{"compound": "Ge3S2Se2Sn", "space_group": "R3m, No. 160", "method": "DFT (LDA)", "remark": "without LO-TO splitting", "top optical phonon [cm⁻¹]": 256}